wurtzite aluminium nitride, S–vacancy defect pair (S_N–v_Al), charge -1, spin 1/2, about C1 symmetry, nucleus: Al with 3 N at 1.86 to 1.88 Å and 1 S at 2.23 Å, 5.16 Å from the atom with the most spin by HSE06 => quadrupole coupling constant C_Q(²⁷Al) 8.07 MHz, asymmetry of the EFG tensor 0.31, atomic spin population (Voronoi partitioning) 0.009 electrons, p-projected spin magnetization within the atom's PAW sphere 0.003 electrons, d-orbital spin population in the atom's PAW sphere 0.001 electrons